[rev-vdW-DF2] CH₃CCH₃* on Si-terminated TiSi₂(021) (C49 phase, cell with a < c < b): nearest-neighbour C_ads–Si_surf distance = 1.88 Å, nearest-neighbour C_ads–Ti_surf distance = 2.31 Å, longest C-H bond length in the adsorbate = 1.11 Å, intra-adsorbate C–C bond length = 1.53 Å
[LAK on r2SCAN geometries] amorphous InGaZnO_x (In/Ga/Zn molar ratio 1/4/1), Ga atom (neighbours O at 1.83, 1.88, 1.89 and 1.96 Å; nearest metal Ga at 2.94 Å; 1.82 Å from the defect) at an O vacancy (charge +1; the missing O was bonded to 1 In and 2 Ga; nearest metals Ga at 1.8 Å, Ga at 1.9 Å, In at 2.2 Å, Ga at 3.0 Å and Ga at 3.2 Å) (remark: not checked against measurements; a learned potential made the glass; the isotropic part lacks core polarization; this form is never the stable one in HSE06): ⁶⁹Ga isotropic hyperfine coupling constant = 284 MHz, smallest-magnitude principal value of the ⁶⁹Ga hyperfine tensor = 263 MHz, intermediate-magnitude principal component of the gallium-69 hyperfine interaction = 265 MHz, largest-magnitude principal value of the ⁶⁹Ga hyperfine tensor = 325 MHz
[r2SCAN on r2SCAN+rVV10 geometries] pristine TiN(100), C atom (bonded to 3 H and C; one of 4 alike) of intact adsorbed SiH3(NiPr2), at a coverage of 0.86/nm² (remark: the hole is probably overscreened in this small cell; a charge-transfer final state, so the main line may lie higher): Bader charge on core-ionised C, counting the hole's positive charge = -1.18 e, adsorbate Bader electron gain in the core-hole state (overstates charge transfer) = 0.65
[PBEsol ΔSCF on r2SCAN+rVV10 geometries] amorphous InGaZnO4 with 6.9 OH per nm², surface Ga atom (bonded to 4 O, and to N of the adsorbate; 1.0 Å below the adsorbate-free surface's top heavy atom) beside the adsorbed product of the step O-H* + Hf(NMe2)4 → O-Hf(NMe2)3* + HNMe2, coverage 0.86 per nm² (remark: its lab check passed, but had no case like this; one small patch, and a learned potential made the glass; the surface is metastable, as it has a lower form; the product may have lower forms): Ga 2p3/2 binding energy shift relative to the substrate peak = 0.15 eV
[DFT (PBEsol)] TiSnSb (No. 70), crystal structure from r²SCAN, cell edges a, b, c in order of increasing length: ballistic conductance per unit area across the (001) plane = 0.282 ×10¹⁵ S/m², ballistic conductance per unit area across the (100) plane = 0.373 ×10¹⁵ S/m², ballistic conductance per unit area across the (010) plane = 0.388 ×10¹⁵ S/m², ballistic conductance per unit area across the (110) plane = 0.382 ×10¹⁵ S/m², ballistic conductance per unit area across the (101) plane = 0.368 ×10¹⁵ S/m², ballistic conductance per unit area across the (011) plane = 0.377 ×10¹⁵ S/m²
[rev-vdW-DF2] reaction Rh(acac)(CO)2* + O* → Rh(acac)(CO)* + CO2* on Rh(111), acac: acetylacetonate (remark: the saddle is only one stage's, and another may be higher; DFT didn't follow the whole path): rhodium-carbon distance in the activated complex (bond being broken) = 1.98 Å, C-O separation at the saddle point for the nascent bond = 1.66 Å, TS imaginary mode frequency with a frozen slab (absolute value) = 361 cm⁻¹, q_ads(TS), net Bader charge = -0.94 e, zero-point energy correction to the forward activation energy = -0.02 eV
[HISS] HfO₂ over a SiO₂ interfacial layer on Si(110), Si dangling bond (backed by three Si, a centre of the Pb family) near the interface, distance from interface 1 0.8 Å, within Si, upper (110) face adjoining SiO₂ (remark: one site in one model; the same calculation in HSE06 failed its lab check): effective correlation energy U_eff at charge state 0 = 0.99 eV
[HSE06 + one-dimensional multiphonon theory] monoclinic HfO₂ (No. 14), hydrogen–nitrogen complex (Hᵢ–N_O), O site in a shell of 3 Hf, mean radius 2.08 Å, charge states +3 and +2 with net moments of 1 μB and 0 μB respectively, the +2 state being metastable (remark: one charge is never the lowest (negative U); it has rearranged away from the named sites; the pair isn't bound at some charges; the host also self-traps holes; from an extrapolated curve; the repulsion is overstated; such values missed their lab check badly, and real capture can be far faster): hole capture cross-section σp at 300 K via direct multiphonon emission, defect charge q = +2 before capture = 1e-20 cm², hole capture cross-section σp at 150 K via direct multiphonon emission, defect charge q = +2 before capture = 2.9e-22 cm², hole capture cross-section σp at 450 K via direct multiphonon emission, defect charge q = +2 before capture = 5e-20 cm², Cp (300 K, direct multiphonon capture, defect charge q = +2 before capture) = 6.7e-14 cm³/s, thermal activation energy of σp near 300 K, hole capture by the defect in charge state +2 = 0.11 eV
[ωB97M-V//ωB97X-D3(BJ)] gas-phase dissociative ionization e⁻ + SnCl4(thf) → SnCl3(thf) + Cl⁺ + 2 e⁻, thf: tetrahydrofuran (remark: not checked against measurements): thermochemical onset at 0 K = 16.46 eV
[rev-vdW-DF2] Al(CH₃)BrCl_ads → Al(CH₃)Cl_ads + Br_ads on aluminum-terminated Al₃Ti(110): aluminum-bromine distance in the activated complex (bond being broken) = 3.23 Å, TS imaginary mode frequency with a frozen slab (absolute value) = 42 cm⁻¹, q_ads(TS), net Bader charge = -1.21 e, zero-point energy correction to the forward activation energy = -0.01 eV
[r2SCAN meta-GGA] Σ3 (10-10) twin boundary in corundum Al2O3: shortest Al-Al distance = 2.64 Å, shortest Al-O distance = 1.77 Å, shortest O-O distance = 2.49 Å
[DFT (PBEsol)] Ag (No. 225), migration of the Si_Ag–Va_Ag pair, path: the lowest for long-range travel (remark: a rival form or path lies close; this method missed its lab check): diffusion barrier at -1.5% volume change under isotropic (hydrostatic) strain = 0.494 eV, diffusion barrier at +1.5% volume change under isotropic (hydrostatic) strain = 0.433 eV, activation energy for migration in the most favorable orientation, (111) biaxial strain of -2% = 0.492 eV, activation energy for migration in the most favorable orientation, (111) biaxial strain of +2% = 0.418 eV, Em under [100] uniaxial stress at -1% strain (most favourable orientation) = 0.464 eV, Em under [100] uniaxial stress at +1% strain (most favourable orientation) = 0.441 eV
[LC-ωPBE-D3(BJ)/SMD//B3LYP-D4] scission of the Si-N bond of Si(NH₂)₂F-NH₂ (a Si3N4 model cluster) by HF₂⁻ in aqueous solution, associative pathway, 3 additional explicit waters, etchant concentration 1 mol/L (remark: this method missed its lab check; ωB97M-V's Si-N barriers are far below those from measured etch rates): ΔG‡(25 °C, largest rise from reactants or any earlier minimum) = 41.6 kJ mol⁻¹, log10 of the reaction rate per bond in 1/s from the Eyring equation at 25 °C with 1 M etchant = 5.5
[ωB97M-V//r2SCAN+rVV10] Si₂H₆ on am-SiO₂ with a surface Si-CH₃ concentration of 4.1×10¹⁴ cm⁻², intact molecule, surface coverage 0.69 nm^-2 (remark: not checked against measurements; one small patch, and a learned potential made the glass): adsorption energy (negative if bound) = -0.48 eV
[r2SCAN+rVV10] H₂S on clean anatase TiO₂(101), intact molecule, surface coverage 0.86 nm^-2: shortest interfacial S-Ti bond, adsorbate S to substrate Ti = 2.79 Å, shortest H-bond distance r(H···O), adsorbate S-H donor = 2.25 Å, largest S-H bond length change upon adsorption = 0.009 Å
[HSE06 hybrid DFT] nitrogen substituting for oxygen in amorphous indium gallium zinc oxide (In:Ga:Zn = 2:1:2), on O site, pre-defect bond distances to Ga/In/In = 1.90/2.04/2.11 Å (remark: a learned potential made the glass; not checked against measurements, and a related check on crystals missed; one site in one model): reaction energy for filling the oxygen vacancy with ½N₂ (charge state 0 → -1, Fermi level at the CBM, negative if favorable) = 0.78 eV, reaction energy for filling the oxygen vacancy with ½N₂ (charge state +2 → -1, Fermi level at the CBM, negative if favorable) = 1.03 eV